DFT results

Compound & Space group & Theory & K insertion capacity [mAh/g] & abs(ΔV) per K atom added [Å^3] & Average K intercalation voltage [V] \\
\hline
KFeCr2O8 & C2/m & r2SCAN+U & 73 & 14.8 & 2.95 \\